First-principles data

Q: What does PBEsol give for UAu2 (space group Cmmm) (+1% biaxial strain in the (001) plane)?
A: The longest Au–X distance (X = first-shell neighbor) is 3.155 Å and the relative change in the (001) interplanar spacing is -0.812 %.

Task: estimate the HSE06 result for orthorhombic Au1 La1 O2 (space group Pnnm, orthorhombic) (under biaxial strain of +0.5% in the (010) plane).
Answer: longest Au–X distance (X = first-shell neighbor) 2.000 Å and relative change in the (010) interplanar spacing -0.330 %

Q: What does PBEsol give for Fe2PtAu3Ir2 (space group Pmmm) (+0.8% biaxial strain in the (010) plane)?
A: The longest Au–X distance (X = first-shell neighbor) is 2.787 Å and the relative change in the (010) interplanar spacing is -1.039 %.

Q: What does HSE06 give for AuRhGeS4 (space group Imma) (-2.25% biaxial strain in the (100) plane)?
A: The longest Au–X distance (X = first-shell neighbor) is 2.438 Å and the relative change in the (100) interplanar spacing is 1.985 %.

Task: estimate the r2SCAN result for B19 TiAu (space group Pmma) (-1.5% uniaxial strain along [010]).
Answer: longest Au–X distance (X = first-shell neighbor) 2.939 Å and mean lateral strain ε$_{lat}$ 0.506 %

Q: What does r2SCAN give for AuCu5 (space group Pmmn)?
A: The longest Au–X distance (X = first-shell neighbor) is 2.648 Å.

Task: estimate the r2SCAN result for orthorhombic Au2 Y1 Zn5 (space group Immm, orthorhombic) (under biaxial strain of +0.75% in the (001) plane).
Answer: longest Au–X distance (X = first-shell neighbor) 2.694 Å and relative change in the (001) interplanar spacing -0.774 %

Task: estimate the r2SCAN result for orthorhombic Au1 Pd3 (space group Cmmm, orthorhombic) (at 6 gigapascals).
Answer: longest Au–X distance (X = first-shell neighbor) 2.775 Å and ΔV/V -3.080 %

Task: estimate the r2SCAN result for orthorhombic Au1 Ta4 (space group Fmmm, orthorhombic) (under biaxial strain of +0.8% in the (001) plane).
Answer: longest Au–X distance (X = first-shell neighbor) 3.474 Å and relative change in the (001) interplanar spacing -0.858 %

Q: What does r2SCAN give for Ag5Au2 (space group C2/m) (+1% biaxial strain in the (100) plane)?
A: The longest Au–X distance (X = first-shell neighbor) is 2.981 Å and the relative change in the (100) interplanar spacing is -1.273 %.

Task: estimate the r2SCAN result for monoclinic Au1 O2 Pt1 (space group P2/m, monoclinic) (ε_[001] = -1%, uniaxial).
Answer: longest Au–X distance (X = first-shell neighbor) 3.384 Å and mean lateral strain ε$_{lat}$ 0.521 %

Q: What does r2SCAN give for CoPdAu2Sn4 (space group C2/m) (-1.6% biaxial strain in the (100) plane)?
A: The longest Au–X distance (X = first-shell neighbor) is 2.897 Å and the relative change in the (100) interplanar spacing is 1.400 %.

Q: What does HSE06+D3 give for monoclinic Au2 Ca1 Ge1 S2 Se2 (space group C2, monoclinic) (under biaxial strain of +1.2% in the (100) plane)?
A: The longest Au–X distance (X = first-shell neighbor) is 2.438 Å and the relative change in the (100) interplanar spacing is -1.695 %.

Task: estimate the r2SCAN result for orthorhombic Au1 La1 Si1 Zn2 (space group Imm2, orthorhombic).
Answer: longest Au–X distance (X = first-shell neighbor) 2.612 Å

Task: estimate the PBEsol result for Co2Au3In2Bi (space group Pmm2) (at 8 GPa).
Answer: longest Au–X distance (X = first-shell neighbor) 3.330 Å and ΔV/V -7.553 %

Task: estimate the r2SCAN result for orthorhombic Au4 In1 Sb3 (space group Cmmm, orthorhombic) (under biaxial strain of +0.75% in the (010) plane).
Answer: longest Au–X distance (X = first-shell neighbor) 2.881 Å and relative change in the (010) interplanar spacing -0.392 %

Q: What does HSE06+D3 give for monoclinic Au1 Cl3 (space group P2$_{1}$/c, monoclinic) (under biaxial strain of +1% in the (001) plane)?
A: The longest Au–X distance (X = first-shell neighbor) is 2.346 Å.